Ga3PAs2 (Cm)
functional: PBE+D3(BJ)
calculated Eg: 0.78 eV

CsVMo2O8 (P-3m1)
functional: PBE0
calculated Eg: 0.00 eV